DFT results

According to r²SCAN, VTiN2 in Fd-3m, #227 has a magnetic moment of 0.0 μB per atom. At the r²SCAN level, AlBaNaF6 in F-43m, #216 shows a magnetic moment of 0.0 μB per atom. According to rev-vdW-DF2, Bi2BaTe2Se2 in R-3m, #166 has a magnetic moment of 0.0 μB per atom. According to r2SCAN+U, CoSrKF6 in Cm, #8 has a magnetic moment of 0.0 μB per atom. According to r²SCAN, ZnNaP in P4/nmm, #129 has a magnetic moment of 0.0 μB per atom. According to r2SCAN+rVV10, Ba2RuO3I in P4/nmm (remark: the magnetic order is undecided) has a magnetic moment of 0.1 μB per atom. At the r²SCAN level, MnFe3Ge2 in Amm2 shows a magnetic moment of 1.6 μB per atom. At the r²SCAN level, CeCo3B2 in P6/mmm shows a magnetic moment of 0.0 μB per atom. According to r2SCAN+U, SnFeCsF6 in F-43m, #216 has a magnetic moment of 0.0 μB per atom. According to HSEsol, LiAlS2 in Pmc21 has a magnetic moment of 0.0 μB per atom. According to r2SCANh, Mg2OsH4 in Cmcm has a magnetic moment of 0.0 μB per atom. At the HSE06+D3 level, BeIF in C2221 shows a magnetic moment of 0.0 μB per atom. According to r2SCAN+rVV10, GaCuI2Br2 in P-4, #81 has a magnetic moment of 0.0 μB per atom. At the r²SCAN level, HfCo6BP3 in P-6m2 shows a magnetic moment of 0.2 μB per atom. At the r²SCAN level, CsRbS in F-43m shows a magnetic moment of 0.0 μB per atom. According to r2SCANh, ordered LiMg0.5Zn0.5P in P-4m2, #115 has a magnetic moment of 0.0 μB per atom.